Calculations on the (10-10) surface of Ta2Fe3Ga (P63/mmc) (12.5 Å film) with HSE06 yield a net spin moment of 1.2 μB per atom.
Calculations on the (111) surface of Rb2PdF6 (Fm-3m) (19.8 Å film) with rev-vdW-DF2 yield an ionization potential of 7.0 eV.